First-principles data

Q: What does ωB97X-D3(BJ) give for gaseous FeS2⁺ (quartet, rearranged, cation of: iron disulfide)?
A: The Hirshfeld charge on the Fe atom is 0.74 e, the Hirshfeld charge on each S atom is 0.13 e, the Hirshfeld spin population on the Fe atom is 3.49 and the Hirshfeld spin population on each S atom is -0.24.

Q: What does ωB97X-D3(BJ) give for gaseous Fe(C4H6)⁻ (quartet, anion of: (butadiene)iron) (remark: a ground state's spin is unsure)?
A: The Hirshfeld charge on the Fe atom is -0.20 e, the Hirshfeld charge on the butadiene ligand is -0.79 e, the Hirshfeld spin population on the Fe atom is 2.92 and the Hirshfeld spin population on the butadiene ligand is 0.08.